Calculated properties

## BeHgZnTe₃ [Imm2], (010) face, slab thickness = 4.3 Å
hybrid DFT (HSE06) results
electron affinity: 3.12 eV

## Sc5As4Se [Immm], neutral O interstitial, 30-atom cell
hybrid DFT (HSE06) results
density of states within about 0.4 eV of the Fermi level: 0.112 states/eV per atom

## (1 1 0) cubic HLaO surface [F-43m], 9.9 Å thick layer
r2SCAN+rVV10 results
calculated smallest direct gap: 3.627 eV

## PtTa, (110)-oriented slab, approximately 9 Å in thickness, {11-22}-oriented in the parent hexagonal frame, palladium in place of the outermost platinum
SOGGA results
work function: 4.33 eV

## orthorhombic BeS<sub>3</sub>Zn<sub>2</sub> [Imm2], copper incorporated on the beryllium sublattice, 1 in every 5 substituted
DFT-PBEsol results
remark: doubtful
net spin moment of the cell: 0.334 μB
largest spin moment on one atom: 0.119 μB

## BaCu2Si [Pmmn], (100) surface, 6.2 Å film
DFT-PBEsol results
density of states within about 0.2 eV of the Fermi level: 0.584 states/eV per atom

## (0 0 1) tetragonal FePt<sub>2</sub> surface [I4/mmm], 17.0 Å thick layer
DFT (LDA) results
remark: doubtful: it includes the strain energy of another functional's geometry
surface energy: 2.25 J/m2

## cubic GaSc<sub>3</sub> [Pm-3m], neutral carbon in an interstitial position, Sc-rich limit, 32-atom supercell
hybrid DFT (HSE06) results
remark: doubtful: it includes the strain energy of another functional's geometry
formation energy: -2.86 eV

## Co2Pt2Ni3 [C2/m]
PET-OMat-S (machine-learned potential) results
remark: without LO-TO splitting
highest zone-center phonon frequency: 242 cm-1

## monoclinic CSi<sub>10</sub>Sn [Pm], neutral silicon-on-tin antisite defect, 72-atom supercell
DFT (LDA) results
calculated gap between filled and empty levels: 0.000 eV

## trigonal Se<sub>5</sub>TeZn<sub>6</sub> [P3m1], chlorine incorporated on the selenium sublattice (site 1 of 5), 20% Cl substitution
hybrid DFT (HSE06) results
remark: doubtful: the moment doesn't fit the electron count, so bands are partly filled on this k-mesh
calculated gap between filled and empty levels: 0.000 eV
net spin moment of the cell: 0.778 μB
largest spin moment on one atom: 0.254 μB

## tetragonal Pt<sub>2</sub>Ru<sub>3</sub> [I4/mmm], neutral ruthenium-on-platinum antisite defect, 25-atom supercell
GAM results
density of states within about 0.4 eV of the Fermi level: 1.197 states/eV per atom

## (10-10) hexagonal Cu<sub>2</sub>Mg<sub>3</sub>PdY<sub>3</sub> surface [P-62m], 19.2 Å thick layer
SevenNet-0 (machine-learned potential) results
surface energy: 0.86 J/m2

## tetragonal AlBCu<sub>2</sub>S<sub>4</sub> [I-4]
PET-MAD-S 1.6 (machine-learned potential) results
formation energy: -0.72 eV/atom

## tetragonal In<sub>3</sub>PtY<sub>4</sub> [P4/mmm], silver incorporated on the platinum sublattice, 1 in every 4 substituted
r2SCAN+SOC results
remark: doubtful: it includes the strain energy of another functional's geometry
substitution energy: 1.63 eV

## (0 0 1) monoclinic S<sub>2</sub>Zr<sub>5</sub> surface [C2/c], 15.9 Å thick layer
DFT (r2SCAN) results
mean distance to the nearest neighbour: 2.606 Å
distance between the film's outermost nuclei: 14.86 Å
shortest distance between two atoms: 2.554 Å

## tetragonal Pd<sub>3</sub>Pt<sub>12</sub>Ru [P4/mmm], neutral platinum monovacancy (site 4 of 5), vs. pure elements, 32 atoms/cell
hybrid DFT (HSE06) results
remark: doubtful: it includes the strain energy of another functional's geometry
formation energy: 1.14 eV

## orthorhombic ClI<sub>2</sub>InPb [Cmcm], nanosheet, layer count 3
rVV10 results
cleavage energy: 0.47 J/m2

## GaSb-I, platinum incorporated on the gallium sublattice, 1 in every 16 substituted
DFT (r2SCAN) results
remark: doubtful
substitution energy: 0.59 eV

## Rh3Co3Ru2 [P2/m]
DFT (r2SCAN) results
formation energy: 0.15 eV/atom

## trigonal BaS<sub>3</sub>Y<sub>2</sub> [P-3m1]
hybrid DFT (HSE06) results
density of states within about 0.4 eV of the Fermi level: 0.342 states/eV per atom

## F<sub>3</sub>HMgRb<sub>2</sub>, (100)-oriented slab, film thickness ca. 10 Å, Miller indices {100} referred to the underlying tetragonal lattice
DFT (r2SCAN) results
ionization energy: 4.78 eV

## tetragonal Au<sub>2</sub>BaSn<sub>2</sub> [P4/nmm]
DFT (r2SCAN) results
calculated band gap: 0.00 eV

## rhombohedral AlO<sub>6</sub>ScV<sub>2</sub> [R3], neutral scandium-on-aluminum antisite defect, vs. pure elements, 40 atoms/cell
DFT-PBEsol results
formation energy: -1.33 eV

## Heusler AlFe<sub>2</sub>Mn [Fm-3m], platinum incorporated on the aluminum sublattice, 25% Pt substitution
hybrid DFT (HSE06) results
remark: not the ground state
density of states within about 0.4 eV of the Fermi level: 0.383 states/eV per atom
spin polarisation near the Fermi level: -31.07 %
net spin moment of the cell: 40.39 μB
largest spin moment on one atom: 4.128 μB

## AlPdY<sub>4</sub>Zn<sub>2</sub>, (10-10)-oriented slab, ~7 Å thick ({211} of the parent cubic lattice), outermost Al replaced by In
DFT (r2SCAN) results
density of states within about 0.2 eV of the Fermi level: 0.804 states/eV per atom

## BeAg2I4 [I-42m], (101) surface, 11.2 Å film
hybrid DFT (HSE06) results
calculated smallest direct gap: 3.867 eV

## 2H-CuO<sub>2</sub>Y
HISS results
calculated band gap: 4.54 eV
expt.: CuO2Y (phase not stated): optical gap = 3.5 eV

## Na2TlAs [P21/m], (010) surface, 4.5 Å film
DFT-PBEsol results
calculated band gap: 0.54 eV

## (10-10) rhombohedral Pb<sub>3</sub>S<sub>4</sub>Sn surface [R-3m], 6.0 Å thick layer
PET-MAD-S 1.6 (machine-learned potential) results
surface energy: 0.36 J/m2

## trigonal Al<sub>3</sub>Pt<sub>2</sub> [P-3m1], tantalum incorporated on the platinum sublattice, 1 in every 18 substituted
vdW-DF2 results
remark: doubtful: it includes the strain energy of another functional's geometry
substitution energy: 4.01 eV

## Ca3Zn2Si4 [C2/m], (110) surface, 7.7 Å film
DFT-PBEsol results
work function: 3.57 eV